Calculated properties

compound; space group; case; functional; remark; result
hydrogenated amorphous carbon (a-C:H) with 36% H (modelled as C96H54); -; one He atom, at one cell's lowest site, centred 2.77 Å from the nearest atom of the undisturbed glass, closest contact He to H 2.77 Å; r²SCAN on r²SCAN+rVV10 geometries; "not checked against measurements; the glass is a bond-switching model"; energy of solution from the gas phase (negative if energetically favourable) 0.00 eV
O atom elimination from RuO2Br2 upon gas-phase electron capture to leave the RuOBr2⁻ anion; -; -; ωB97M-V//ωB97X-D3(BJ); "not checked against measurements; unsure, as CCSD(T) disagrees"; thermochemical threshold at 0 K 0.34 eV
gas-phase ion-pair formation e⁻ + BCl2(NHtBu) → BCl2⁻ + NHtBu⁺ (rearranged) + e⁻; -; -; ωB97M-V//ωB97X-D3(BJ); not checked against measurements; thermochemical threshold at 0 K 9.13 eV
Al0.75Sc0.25N (wurtzite), B content 8.33% of cation sites; -; (0001)-oriented film at -1% biaxial strain, single Al32Sc12B4N48 special quasirandom structure, monodomain; r²SCAN+rVV10; this method missed its lab check; effective piezoelectric coefficient d33,f of a clamped film along the film normal 7.30 pm/V
α-Fe; -; substitutional Ru dopant; RPBE; this method missed its lab check; "change in defect formation energy at -1.5% volumetric strain under hydrostatic deformation 86 meV; change in defect formation energy at +1.5% volumetric strain under hydrostatic deformation -81 meV; formation energy relative to the unstrained crystal at -2% biaxial strain in the (110) plane 150 meV; formation energy relative to the unstrained crystal at +2% biaxial strain in the (110) plane -96 meV; change in defect formation energy at -1% strain under uniaxial stress along [100] 18 meV; change in defect formation energy at +1% strain under uniaxial stress along [100] -16 meV"
sinoite (N2OSi2); -; vacancy on the N sublattice, charge 0, spin 1/2, about C1 symmetry, nucleus: Si with 1 O at 1.63 Å and 2 N at 1.72 to 1.75 Å, 3.22 Å from the atom with the most spin; HSE; "a lower, rearranged state exists; the state is in doubt"; "atomic spin population (Voronoi partitioning) 0.172 electrons; PAW-sphere s spin population of the atom 0.038 electrons; Np↑ − Np↓ in the atom's PAW sphere 0.056 electrons; integrated d spin density inside the atomic PAW sphere 0.009 electrons"
amorphous In-Zn-O with In:Zn = 2:1; -; "In atom (bonded to 5 O; to 6 O without the defect; 3.93 Å from the defect) at an O vacancy holding two H (charge 0; as two H on metals; the missing O was bonded to 4 In; nearest metals In at 2.1 Å, In at 2.2 Å, In at 2.7 Å, In at 3.0 Å and In at 3.5 Å)"; r²SCAN; "not checked against measurements; a learned potential made the glass; the structure isn't a minimum in HSE06; with the core hole its sign may differ"; "initial-state ΔBE(In 1s) vs. the In mean in the defect-free film -0.14 eV; initial-state In 1s core-level shift (CLS) from the same atom's binding energy in the pristine structure 0.26 eV"
a-Si3N4 surface bearing 4.3 NH2 groups and 4.3 NH groups per nm²; -; "reaction N-H* + Ru(EtCp)2 → N-Ru(EtCp)* + EtCpH (Ru(EtCp)2 = bis(ethylcyclopentadienyl)ruthenium) at a full inhibitor layer of 2,2,6,6-tetramethyl-3,5-heptanedione (enol) (bound by Hthd + NH2* → C11H19O2* + NH3; 1.7 per nm²), 10 Pa gas pressure, 1.16 nm² cell"; transition-state theory on r²SCAN+rVV10; "not checked against measurements; from a constrained structure, not a true saddle; its edge-sharing tetrahedra may be unusually reactive; one patch of a glass that a learned potential made; the slab has a lower form; with estimated vibrations"; "Arrhenius Ea of the reaction from the adsorbed state at 250 °C 8.18 eV; log₁₀ of the Arrhenius prefactor for the surface reaction starting from the adsorbed state, in s⁻¹, at 250 °C 12.9; log k (base 10, k in s⁻¹) for the surface reaction from the adsorbed state at 250 °C -65.9; log10 of the reactive sticking coefficient at 250 °C -77.7"
ferroelectric orthorhombic HfO2; -; migration of the In interstitial, path: the lowest for long-range travel along one line, charge +1; GGA-PBEsol; "a rival form or path lies close; not checked against measurements"; "migration volume (positive if pressure raises the barrier) 4.8 Å³; strain derivative of the migration barrier for biaxial strain in the (001) plane (tensile positive) -222 meV/%; change in migration barrier per unit tensile strain, uniaxial stress along [100] -165 meV/%"
amorphous In-Ga-O with In:Ga = 3:1; -; "In atom (neighbours O at 2.04, 2.09, 2.13, 2.19 and 2.37 Å; nearest metal In at 3.24 Å; 2.88 Å from the defect) at interstitial H (charge +1; as a hydroxyl; nearest metals In at 2.5 Å, In at 2.7 Å, In at 2.7 Å, In at 2.9 Å and In at 3.2 Å)"; LAK on r²SCAN geometries; "such values missed their lab check, which had only other elements; a learned potential made the glass"; "quadrupole coupling constant C_Q of ¹¹⁵In -103 MHz; EFG asymmetry parameter η 0.71"
Mo(NH2)(PF3)5 adsorbed on the Mo/N-terminated (001) surface of β-Mo2N; -; -; rev-vdW-DF2; -; "nearest surface Mo distance from adsorbate F 2.41 Å; nearest surface Mo distance from adsorbate N 2.19 Å; longest Mo-P bond length in the adsorbate 2.38 Å; longest F-P bond length in the adsorbate 1.65 Å; Mo–N bond length in the adsorbate 2.32 Å"
gaseous AlMe2(OCH2CF3); -; -; PBE0-D3(BJ); -; "d(Al-C), centre to ligand 1.940 Å; d(Al-O), centre to ligand 1.714 Å; IAO charge on the central Al 1.28 e; Bader charge of the central Al atom 2.36 e"
La10O3Si8; P6/mmm; r2SCAN-relaxed structure; HSE06 + Boltzmann transport with a constant mean free path; not checked against measurements; "orbital magnetoresistance with the field perpendicular to the current (three-axis average, field × mean free path = 100 T nm) 5.6 %; orbital magnetoresistance with the field perpendicular to the current (three-axis average, field × mean free path = 1000 T nm) 110 %; longitudinal orbital magnetoresistance Δρ/ρ at Bℓ = 100 T nm, averaged over three axes 3.4 %; longitudinal orbital magnetoresistance Δρ/ρ at Bℓ = 1000 T nm, averaged over three axes 39 %"
rs-GaN with 2.08 cation% Li and 4.17 cation% Zr; -; σ = 0, single SQS configuration, Ga45Zr2LiN48; r²SCAN; the same calculation in HSE06 missed its lab check; calculated band gap (counting any defect levels) 1.02 eV
low-density amorphous structure of InGaZnO4 at 4.75 grams per cubic centimetre; -; "In atom (neighbours O at 2.09, 2.10, 2.12, 2.13 and 2.13 Å; nearest metal Ga at 3.19 Å), no defects, quench #3"; r²SCAN ΔSCF; "not checked against measurements; a learned potential made the glass"; In 3d core-level shift (CLS) from the mean In binding energy in the pristine film -0.35 eV
zinc-blende AsGa; F-43m; Pt at the Ga position, -1 charge state, 1 × 10²⁰ defects per cm³, at 300 K within the relaxation time approximation, excluding scattering by free carriers; HSE06 (partly with r²SCAN force constants) + T-matrix and Boltzmann transport; "the same calculation in r2SCAN missed its lab check on dopants that give free carriers; the defect's scattering is probably a little low; rough, as its electronic state depends on the k-points; the force constants are rough"; "phonon frequency at 50% cumulative lattice thermal conductivity 1.9 THz; MFP at the 50% point of the phonon thermal conductivity accumulation function 69 nm"